DFT results

r2SCAN with HSE06 band edges gives Nb on Ti's site in Ba4PtTi2O10 in Cmce (in the growth that favours it most) a formation energy with Fermi level in mid gap of 0.45 eV.

r2SCAN with HSE06 band edges gives a K-for-Ba substitution (KBa) in BaNiO2 in Cmcm (Δμ at the growth limit of lowest defect ΔH_f) (remark: further charges may be stable) a formation energy with Fermi level in mid gap of -0.45 eV.

r2SCAN with HSE06 band edges predicts that the Pb<sub>Bi</sub> defect in LaBiCu<sub>2</sub>O<sub>2</sub>Se<sub>2</sub> in P4mm (in the growth that favours it most) has a formation energy with Fermi level in mid gap of 0.17 eV.

r2SCAN with HSE06 band edges predicts that the Ba<sub>i</sub> defect in aragonite-type BaCO<sub>3</sub> (in the growth that favours it most) (remark: further charges may be stable) has a formation energy with Fermi level in mid gap of 2.47 eV.

r2SCAN with HSE06 band edges gives the Mo<sub>V</sub> defect in BaZn<sub>3</sub>V<sub>2</sub>O<sub>8</sub>(OH)<sub>2</sub> in R-3m (in the growth that favours it most) (remark: further charges may be stable; By its imaginary polar vibration the perfect crystal would distort at 0 K, and these numbers are for the undistorted form) a formation energy with Fermi level in mid gap of -0.09 eV.

r2SCAN with HSE06 band edges gives the Li<sub>i</sub> defect in NaCl-type BaO (in the growth that favours it most) a formation energy with Fermi level in mid gap of -0.06 eV.

r2SCAN+rVV10 with HSE06 band edges predicts that the Cl<sub>O</sub> defect in Pb<sub>2</sub>Ti<sub>3</sub>O<sub>8</sub> in C2/m (site 4i at 0.4 0 0.54, in the growth that favours it most) (remark: further charges may be stable) has a formation energy with Fermi level in mid gap of 0.62 eV.

r2SCAN with HSE06 band edges predicts that the Gd<sub>In</sub> defect in BaIn<sub>2</sub>O<sub>4</sub> in P2<sub>1</sub>/m (site 2e at 0.35 0.25 0.87, in the growth that favours it most) has a formation energy with Fermi level in mid gap of 0.40 eV.